Within DD-PBE0 on HSE06 geometries, Si on As's site next to a vacancy of As in zinc-blende GaAs in F-43m (charge -1, spin 1/2, about C1 symmetry, nucleus: Ga with 4 As at 2.45 to 2.46 Å, 4.13 Å from the atom with the most spin) (remark: this charge is never the stable one; the isotropic part lacks core polarization) is found to have an isotropic hyperfine parameter a(⁶⁹Ga) of 155 MHz and a b(⁶⁹Ga) (axial hf term, A∥ = a + 2b) of 5.75 MHz.
Within CCSD(T)//ωB97X-D3(BJ), the electron-induced loss of a singly charged chlorine cation from gas-phase SiCl3(OAc) leaving neutral SiCl2(OAc) and 2 free electrons (remark: not checked against measurements) is found to have a thermochemical threshold at 0 K of 17.68 eV.
Within G0W0@ωB97X-D3(BJ)//ωB97X-D3(BJ), gaseous Sc(NCO)3 (name: tris(isocyanato)scandium) (remark: not checked against measurements) is found to have an ionisation energy of occupied level 7, counted from the highest, degenerate levels grouped of 28.5 eV and an ionisation energy of occupied level 8, counted from the highest, degenerate levels grouped of 34.0 eV.
an intermediate of the gas-phase ligand exchange NbH3Cp2 + Al(CH3)3 → NbH3(CH3)Cp + Al(CH3)2Cp (spin multiplicity 1, containing both the breaking and the forming bonds) was studied in ωB97X-D3(BJ), where its MBO of the extra Nb–H bond between the two reactants equals 0.12 and its net charge of the first reactant fragment from Hirshfeld population analysis equals 0.08 e.
Within r2SCAN ΔSCF on r2SCAN+rVV10 geometries, an N atom (bonded to 2 C and Hf, and to Ta of the surface; N-C 1.47 Å, N-Hf 2.29 Å, N-surface Ta 2.30 Å; one of 2 alike) of intact adsorbed Hf(NMe2)4 on bare cubic TaN(100), distorted (coverage 0.65 per nm²) (remark: not checked against measurements; the thin slab distorts; the surface is metastable, as it has a lower form; the slab is probably too thin, so it may be 0.4 eV off; the hole is probably overscreened in this small cell) is found to have a vacuum-referenced N 1s binding-energy shift (work function of the adsorbate-free surface added) vs. N bonded to 2 C and Hf in gas-phase tetrakis(dimethylamino)hafnium of -0.44 eV and a final-state (screening) part of the N 1s shift (relative to N bonded to 2 C and Hf in gaseous Hf(NMe2)4, after adding the adsorbate-free surface's work function) of -1.90 eV.
The point defect In_Zr in ZrHfO4 in No. 4 (alloy with an ordered atomic arrangement) was studied in DD-RSH-CAM (remark: this method missed its lab check), where its (1−/1+) defect level above the top of the valence band equals 1.59 eV.
an individual cobalt adatom on a two-monolayer pseudomorphic molybdenum film on Ru(0001) was studied in r2SCAN+rVV10 (remark: functionals disagree on its spin; the added element's arrangement is assumed), where its nearest Mo neighbor distance at the minimum-energy binding site equals 2.43 Å, its vertical adatom height in the most favourable adsorption site, referenced to the clean surface's outermost atom equals 1.81 Å, its q_Bader at the most stable adsorption site equals -0.13 e and its absolute Hirshfeld spin moment of the adatom at its most stable site equals 2.04 μB.
the gas-phase ligand exchange Mo(CH2CHCH2)Cp(CO)2 + SiH(CH3)3 → MoHCp(CO)2 + Si(CH2CHCH2)(CH3)3 was studied in ωB97M-V//ωB97X-D3(BJ), where its ratio of the Eckart tunneling-corrected to the uncorrected rate constant for the highest TS at 100 °C equals 1, its ratio of the Eckart tunneling-corrected to the uncorrected rate constant for the highest TS at 200 °C equals 1, its ratio of the Eckart tunneling-corrected to the uncorrected rate constant for the highest TS at 300 °C equals 1 and its ratio of the Eckart tunneling-corrected to the uncorrected rate constant for the highest TS at 400 °C equals 1.
nitrogen substituting for oxygen in amorphous gallium zinc oxide with Ga:Zn = 5:1 (for EF at the conduction band minimum and ½N2 and ½O2 reservoirs, at the oxygen site formerly bound to gallium at 1.84, 1.88 and 1.90 Å) was studied in DD-PBE0 (remark: a learned potential made the glass; not checked against measurements, and a related check on crystals missed; a single hole may be bound too weakly; one site in one model), where its E_f (q = 0) equals 4.48 eV.
Within harmonic transition-state theory on rev-vdW-DF2, the reaction CH3C(CH2)CH2* → tmm* + H* on Al/Cu-terminated η2-CuAl(001) (axes b < c < a) (tmm: trimethylenemethane) (remark: this method missed its lab check on barriers; the barrier may be too low, as DFT didn't follow the whole path) is found to have a log10(kf/s⁻¹) at 200 °C of 4.6, a log10(kf/s⁻¹) at 300 °C of 6.0, a log10(kf/s⁻¹) at 400 °C of 6.9 and a log10 of the backward rate constant in site⁻¹ s⁻¹ at 300 °C and unit coverages of 3.3.
Within HSE06, the Na_Sr-Na_Sr associate in tetragonal TiSrO3 (charge -1, spin 1/2, about C1 symmetry, nucleus: O with 2 Ti at 1.90 to 1.98 Å and 2 Sr at 2.69 to 2.73 Å, 2.72 Å from the atom with the most spin, mean of 2 alike) (remark: this charge is never the stable one; some of the distortion may be the host's own) is found to have a smallest-magnitude principal value of the ¹⁷O hyperfine tensor of 0.28 MHz, a ¹⁷O principal hyperfine coupling constant (middle by magnitude) of 0.46 MHz, a ¹⁷O A-tensor eigenvalue of largest magnitude of -26.4 MHz and an A_iso^core(¹⁷O) of 7.66 MHz.
Within r2SCAN+rVV10, a gain peak (mostly the antisymmetric deformation of CH3 bonded to Si) in the infrared difference spectrum (after less before, reacting groups only, field normal to the surface, 20 cm-1 line width) of the step N-H* + SiMe3Cl → N-SiMe3* + HCl on β-Si3N4(0001) (NH2: 6.0 nm⁻², NH: 6.0 nm⁻²) (simulation cell of 1.5 nm²) (remark: such values missed their lab check in r2SCAN+rVV10; the product may have lower forms) is found to have a harmonic frequency of 1461 cm⁻¹.
Within HSE06 ΔSCF on r2SCAN+rVV10 geometries, a Cl atom (bonded to Hf, and to La of the surface; one of 2 alike) of intact adsorbed HfCl4 on clean hexagonal La2O3(0001) (areal coverage of 0.83 per square nanometer) (remark: not checked against measurements; a little less sure, as it converged slowly) is found to have an EB(Cl 2p3/2) − EB(Cl 2p3/2, Cl bonded to Hf in HfCl4 gas) of -2.62 eV.
Within HSE06 ΔSCF on r2SCAN geometries, an O atom (neighbours Ga at 1.92 Å (which has 4 O), Ga at 2.02 Å (4 O), In at 2.32 Å (6 O), In at 2.41 Å (7 O); 2.63 Å from the defect) at an O vacancy with one H 4.4 Å away (charge +1; as H on metal; the missing O was bonded to 1 In and 2 Ga; the metals nearest to the vacant site are Ga at 2.1 Å, Ga at 2.5 Å, In at 2.7 Å, In at 3.1 Å and Ga at 3.2 Å) in amorphous In-Ga-O with In:Ga = 2:1 (remark: not checked against measurements; a learned potential made the glass; without the cell's charged background, about 0.2 eV higher per unit of positive charge) is found to have a core-electron binding energy shift ΔCEBE of O 1s from the O mean in the defect-free film of 0.14 eV.
β-Ga2O3 (C2/m) with Bi on 1.67% of the Ga sites (6.3×10²⁰ cm⁻³) (periodic array of neutral dopants, site beside 6 O, at the undoped r2SCAN lattice, no spin-orbit coupling) was studied in LAK on r2SCAN geometries (remark: not checked against measurements), where its calculated first moment of the Bi s gap-state energy referenced to the VBM equals 1.27 eV, its calculated lowest energy of the Bi-derived s level in the gap, relative to the valence band maximum equals 1.21 eV, its calculated top of the in-gap Bi s band above the valence band maximum equals 1.28 eV, its electron filling of the in-gap Bi s impurity band equals 100 % and its Bi site projection of the Bi s impurity level in the gap equals 28 %.
Within HSE06-D3(BJ), the band of the symmetric N-H stretch of weakly hydrogen-bonded NH2 bonded to Hf and Si (one mode per cell) at the reacting site after the step N-H* + HfCl4 → N-HfCl3* + HCl on α-cristobalite SiO2(101) surface with 4.9 NH2/nm² (simulation cell of 1.6 nm²) (remark: not checked against measurements; one of several forms of this termination; the product may have lower forms) is found to have an absolute IR intensity A per cell (E-field perpendicular to the surface) of 2.0 km/mol.